Simulation summary

## amorphous Zn20.5Ge7.6W7.6In2.3O62
DFT (r2SCAN) results
remark: a learned potential made the glass
static dielectric constant ε0: 11.7

## amorphous Si18.8B6.7Y6.4Zr3.6O64.5
DFT (r2SCAN) results
remark: a learned potential made the glass
static dielectric constant ε0: 7.15

## amorphous Si67H20N7C6 at 2.205 g/cm³
DFT (r2SCAN) results
remark: a learned potential made the glass
static dielectric constant ε0: 13.3

## amorphous Zn30.4In15.7O53.9
DFT (r2SCAN) results
remark: a learned potential made the glass
static dielectric constant ε0: 13.5

## amorphous GeSiTe (atomic ratio Ge:Si:Te = 18:18:64)
DFT (r2SCAN) results
remark: a learned potential made the glass
static dielectric constant ε0: 15.4

## amorphous Zn37.1Ga7.5Hf2.3O53.1
DFT (r2SCAN) results
remark: a learned potential made the glass
static dielectric constant ε0: 12.9

## amorphous Hf88Si12 oxynitride with 50% N
DFT (r2SCAN) results
remark: a learned potential made the glass
static dielectric constant ε0: 23.0

## amorphous GeTeS (atomic ratio Ge:Te:S = 47:17:36)
DFT (r2SCAN) results
remark: a learned potential made the glass
static dielectric constant ε0: 19.5